- monoclinic Pd8Pt2Rh(110) (C2/m), 11.2 Å thick film: r2SCAN γ_surf 2.0 J m⁻²